DFT results

## Ca₉Si₄O₁₆(O₂) (P2₁/c), (100) surface
DFT (r2SCAN) results
E_surf: 1.4 J m-2

## Y₂GaTe (Cmcm)
r2SCAN+rVV10 results
mean atomic volume: 26 A^3/atom